Compound, Symmetry, Theory, DOS near EF (about ±0.2 eV) [states/eV per atom]
Mg2ScNi3, #123, GGA-PBEsol, 0.597